Simulation summary

compound  symmetry  case  theory  result  experiment
C40 TiSi₂  -  (0001)-oriented surface, 6.5 Å film  PBEsol  calculated band gap 0.0 eV  bulk TiSi2 (face-centred orthorhombic, Fddd): band gap = 0 eV (a metal, no gap)
Hf₂N₂Se  Immm, #71  (100)-oriented surface, 7.1 Å film  r²SCAN  electron affinity 2.4 eV  -
Pd₃S  Cmcm, #63  cadmium-for-palladium substitution (CdPd) (10-fold site), 1 in 24  PBEsol  substitution energy 0.3 eV  -
Ru₂Co  P6̄m2, #187  (112̄0)-oriented surface, 4.0 Å film  r²SCAN  surface energy 2.9 J/m²  -